Computed values

HSE06 predicts that Ga2Ni4ZrHf3Sb2 [No. 5] has a shortest Sb–X distance (X in the first shell) of 2.562 Å and a distance from Sb to its farthest first-shell neighbor of 2.577 Å. r²SCAN predicts that Sb2Te3 [R-3c] (+1% uniaxial strain along [1-100]) (remark: doubtful: the cells may differ in a second way, such as a distortion that only some of them made, so their differences needn't come from the stated change) has a shortest Sb–X distance (X in the first shell) of 2.917 Å. r²SCAN gives MnSbS2Br [No. 12] a shortest Sb–X distance (X in the first shell) of 2.485 Å and a distance from Sb to its farthest first-shell neighbor of 3.030 Å. r²SCAN predicts that Sr4MgZnSb4 [Cm] has a shortest Sb–X distance (X in the first shell) of 2.782 Å and a distance from Sb to its farthest first-shell neighbor of 3.459 Å. r²SCAN gives InAlGa6As7Sb [No. 8] a shortest Sb–X distance (X in the first shell) of 2.592 Å and a distance from Sb to its farthest first-shell neighbor of 2.738 Å. HSE06 predicts that MnCa2SbO6 [No. 12] (remark: not the ground state) has a shortest Sb–X distance (X in the first shell) of 1.939 Å and a distance from Sb to its farthest first-shell neighbor of 1.994 Å.